Simulation summary

PBEsol+DMFT gives tetragonal Mn1 Rb2 S4 Sn1 (I4̄2m, no. 121) a max. long-lived d moment (PM state) of 4.802 μ_B and an instantaneous d-shell moment (maximum over sites) of 4.823 μ_B.

PBEsol+DMFT gives tetragonal Al2 Mn1 Te4 (I4̄2m, no. 121) (applied [001]–[110] shear of +3.38%) a max. long-lived d moment (PM state) of 4.813 μ_B and an instantaneous d-shell moment (maximum over sites) of 4.833 μ_B.

PBEsol+DMFT gives tetragonal Al3 Co4 Ge1 (P4/mmm, no. 123) (biaxially strained by -1% in the (001) plane) a max. long-lived d moment (PM state) of 0.292 μ_B, an instantaneous d-shell moment (maximum over sites) of 1.343 μ_B and a quasiparticle mass enhancement factor m*/m_b of 1.542.

PBEsol+DMFT predicts that BaMnGe (P4/nmm) (at 1 GPa) has a max. long-lived d moment (PM state) of 2.611 μ_B and an instantaneous d-shell moment (maximum over sites) of 3.034 μ_B.

PBEsol+DMFT predicts that Ruddlesden-Popper Sr₂MnO₄ (biaxially strained by +1.2% in the (100) plane) (remark: not the ground state) has a max. long-lived d moment (PM state) of 2.949 μ_B and an instantaneous d-shell moment (maximum over sites) of 3.155 μ_B.

PBEsol+DMFT predicts that monoclinic Ni1 P1 Se3 (C2/m, no. 12) (biaxially strained by +1.2% in the (001) plane) (remark: not the ground state) has a max. long-lived d moment (PM state) of 1.791 μ_B and an instantaneous d-shell moment (maximum over sites) of 1.861 μ_B.

PBEsol+DMFT gives CaPdO3 (Cmcm) a max. long-lived d moment (PM state) of 0.000 μ_B and an instantaneous d-shell moment (maximum over sites) of 1.114 μ_B.

PBEsol+DMFT predicts that trigonal Al3 Nb2 Pt1 (P3m1, no. 156) has a max. long-lived d moment (PM state) of 0.124 μ_B, an instantaneous d-shell moment (maximum over sites) of 1.735 μ_B and a quasiparticle mass enhancement factor m*/m_b of 1.084.

PBEsol+DMFT predicts that AuCd-type MoIr has a max. long-lived d moment (PM state) of 0.102 μ_B and an instantaneous d-shell moment (maximum over sites) of 1.757 μ_B.

PBEsol+DMFT gives Heusler TiCo₂Ge (biaxially strained by +2% in the (110) plane) a max. long-lived d moment (PM state) of 0.520 μ_B, an instantaneous d-shell moment (maximum over sites) of 1.574 μ_B and a quasiparticle mass enhancement factor m*/m_b of 1.963.

PBEsol+DMFT gives trigonal Pt3 Se2 Te6 V1 (P3m1, no. 156) a max. long-lived d moment (PM state) of 0.987 μ_B, an instantaneous d-shell moment (maximum over sites) of 2.132 μ_B and a quasiparticle mass enhancement factor m*/m_b of 1.438.

PBEsol+DMFT predicts that orthorhombic Co1 Mn2 Sn3 (Cmmm, no. 65) has a max. long-lived d moment (PM state) of 2.895 μ_B and an instantaneous d-shell moment (maximum over sites) of 3.199 μ_B.